DFT results

formula	case	theory	remark	binding energy of the Pd 3d5/2 photoemission line (zero at the Fermi level, calibrated using one measured line) [eV]	EB(Pd 3d5/2) − EB(substrate Pd 3d5/2) [eV]
clean Pd(111)	surface Pd atom (bonded to H and 9 Pd; level with the adsorbate-free surface's top heavy atom; one of 3 alike) beside the adsorbed product of the step SiH4 → SiH3* + H*, coverage 0.95 per nm²	RPBE ΔSCF on r2SCAN+rVV10 geometries	its lab check passed, but had no case like this; the product may have lower forms	335.00	-0.09